- RuP4 in C2221: MACE-MPA-0 (machine-learned potential) E_form -0.43 eV per atom
- Fe₂CoPdNi₄ in P4/mmm: DFT-HSE06 (remark: doubtful: it includes the strain energy of another functional's geometry) E_form -0.21 eV per atom
- YAl₁₂ in Fm3̄m: DFT-r2SCAN E_form 0.33 eV per atom
- YCuPbS3 in P21/m: PET-MAD-S 1.6 (machine-learned potential) E_form -1.34 eV per atom
- MgCd₂HgTe₄ in P3m1, P3m1 site ordering, fraction of unlike pairs = 10%: BEEF-vdW E_form -0.45 eV per atom
- CaCu₄As₂ in P4₂/mnm: PET-MAD-S 1.6 (machine-learned potential) E_form -0.43 eV per atom
- Ba4CdO5 in I4/m: BLYP (remark: doubtful: it includes the strain energy of another functional's geometry) E_form -2.31 eV per atom
- C12H16Cl2AuN4O2 in P-1: DFT-r2SCAN (remark: doubtful: it includes the strain energy of another functional's geometry) E_form -0.19 eV per atom
- HgSnN₂ in I4̄2d: vdW-DF-C09 E_form 0.20 eV per atom
- Ru₃Rh₃Al₂ in Pmmm: DFT-HSE06 E_form -0.29 eV per atom
- Sr2Au6Ge in Fm-3m: MS1 E_form -0.53 eV per atom
- Zr₂FeSi₂ in C2/m: PET-OMat-S (machine-learned potential) E_form -0.84 eV per atom